{"formula": "Zr5C3S", "sg": "P6_3mc", "xc": "DFT-r2SCAN", "volumetric mass density [g/cm^3]": 6.19, "energy relative to competing phases [meV per atom]": 23, "cohesive energy [eV per atom]": 7.19, "D(EF) [per eV per atom]": 0.28}
{"formula": "calcium diiodide", "sg": "Pbcn", "xc": "r2SCAN+rVV10", "volumetric mass density [g/cm^3]": 4.02, "energy relative to competing phases [meV per atom]": 34, "cohesive energy [eV per atom]": 3.52, "observed": "CaI2 (P-3m1): cohesive energy = 221.3 kcal/mol, or 3.199 eV per atom; CaI2 (hexagonal, P-3m1): density = 3.96 g/cm³"}
{"formula": "niobium(II) sulfide", "sg": "P-6m2", "xc": "DFT-r2SCAN", "volumetric mass density [g/cm^3]": 6.65, "energy relative to competing phases [meV per atom]": 73, "cohesive energy [eV per atom]": 5.77, "D(EF) [per eV per atom]": 0.73}
{"formula": "Ni3CdInS2", "sg": "R-3m", "xc": "DFT-r2SCAN", "volumetric mass density [g/cm^3]": 6.89, "energy relative to competing phases [meV per atom]": 28, "cohesive energy [eV per atom]": 3.78, "D(EF) [per eV per atom]": 0.46}